Task: estimate the DFT (r2SCAN) result for LaMnRhSi2 (I-4m2).
Answer: EFG V_zz (La) -3.47 ×10²¹ V/m², lanthanum electric field gradient (EFG) asymmetry parameter 0.58, magnitude of the La quadrupole coupling constant 17.3 MHz, frequency of the uppermost La NQR line 3.57 MHz, EFG V_zz (Mn) 0.75 ×10²¹ V/m² and manganese electric field gradient (EFG) asymmetry parameter 0.51